Calculated properties

At the r2SCAN+D3(BJ)-ATM level, KB2NbO6 (R-3, #148) shows a low-frequency dielectric constant of 11.4.

According to PET-OMAD-S (machine-learned potential), YTaAs (I4/mmm) (+1.5% biaxial strain in the (001) plane) (remark: without LO-TO splitting) has an ω_max(Γ) of 205 1/cm.